Simulation summary

Task: estimate the r2SCAN meta-GGA result for vacancy-mediated Au diffusion in HfN in Fm-3m (substitutional on the Hf site, paired with V_Hf) (remark: this method missed its lab check).
Answer: extrinsic diffusion activation energy (fixed vacancy concentration) 3.20 eV